DFT results

| Formula | Symmetry | System | Theory | Remark | EA [eV] |
|---|---|---|---|---|---|
| Mg2BrI3 | Pm | sheet, 1 layer | HSE06+D3 | - | 2.4 |
| Re2SSe3 | P-1 | sheet, 2 layers | DFT-LDA | - | 4.2 |
| Sr2Ca2Bi2S | I4/mmm | (100) surface, 10.3 Å thick layer | DFT (PBEsol) | - | 2.6 |
| CdHgZn2Te4 | Cm | (010) surface, 8.8 Å film | HSE06 hybrid DFT | - | 3.5 |
| Na3LiWO5 | P-1 | (001) surface, 14.1 Å film | N12-SX | - | 1.0 |
| KCNSe | P21/c | (010) surface, 7.5 Å film | HSE06 hybrid DFT | - | 1.5 |
| scheelite-type ScVO4 | I41/a | (001) surface, 13.2 Å thick layer | r2SCAN+D3(BJ)-ATM | - | 5.3 |
| ordered GeS0.5Te0.5 | P21/m | (010) surface, 10.0 Å thick layer | rSCAN | - | 4.1 |
| ZrSeTe | C2/m | atomically thin sheet, layer count 1 | r2SCAN meta-GGA | - | 5.0 |
| Ba2CdZnO2S2 | P3m1 | (11-20) surface, 8.2 Å thick layer | HSE06 hybrid DFT | - | 1.7 |
| AlBN2 | P-4m2 | (100) surface, 12.6 Å thick layer | r2SCAN meta-GGA | - | 2.9 |
| Li2Ba2SbBi | P-6m2 | (11-20) surface, 9.8 Å thick layer | HSE06 hybrid DFT | - | 2.3 |
| KZnSb | P63/mmc | (11-20) surface, 4.5 Å thick layer | DFT (PBEsol) | - | 2.3 |
| SrAuP | P63/mmc | (11-20) surface, 8.6 Å film | DFT (PBEsol) | - | 3.2 |
| BaAlSnH | P3m1 | (11-20) surface, 9.1 Å film | mTASK | - | 2.4 |
| Ba2HgAsSb | P21/m | (010) surface, 4.7 Å film | HLE16 | - | 2.7 |
| ordered InP0.5As0.5 | Pca21 | (100) surface, 10.9 Å thick layer | AM05 | - | 4.1 |
| Zn2SiF8 | C2/m | (010) surface, 9.7 Å thick layer | mBEEF | - | 4.6 |
| ordered MoS1.5Te0.5 | Pmc21 | atomically thin sheet, layer count 1 | sX-LDA | doubtful | 4.8 |
| GaAl3BAs5 | Imm2 | (100) surface, 3.9 Å film | HSE06 hybrid DFT | - | 3.6 |
| CaMnCl4 | P2/m | atomically thin sheet, layer count 1 | r2SCAN+rVV10 | - | 3.7 |
| Lu2MoO6 | I-42m | (101) surface, 11.6 Å thick layer | DFT (PBEsol) | - | 3.3 |
| ordered InP0.6As0.4 | C2 | (100) surface, 9.4 Å thick layer | r2SCAN meta-GGA | - | 3.7 |
| AgAlS2 | Pna21 | (010) surface, 7.9 Å film | mBEEF | - | 3.7 |
| TiSnS3Se | - | atomically thin sheet | GAM | doubtful | 5.5 |
| Pt2S3Se | P21/m | sheet, 2 layers | HSE06+D3 | - | 4.5 |
| InAlPSb | P3m1 | (11-20) surface, 8.5 Å thick layer | HSE06 hybrid DFT | - | 3.6 |
| Hf2ZrTiSe8 | C2/m | atomically thin sheet, layer count 1 | HLE17 | - | 6.6 |
| MgCd2Cl6 | - | neutral Cl vacancy (next to 3 Cd) in a sheet, 27-atom cell | DFT (PBEsol) | doubtful | 4.9 |
| BaPdS2 | - | (110) film, about 11 Å thick | DFT (PBEsol) | - | 2.9 |
| BeTl2SiTe4 | I-42m | (100) surface, 4.2 Å thick layer | DFT-LDA | - | 4.8 |
| Ga5AlN3Sb3 | Cm | (010) surface, 5.6 Å thick layer | r2SCAN meta-GGA | - | 4.2 |